First-principles data

- CaLaFeTaO6 in No. 7: r2SCAN+U density 6.75 g/cm³, energy above competing phases -3 meV/atom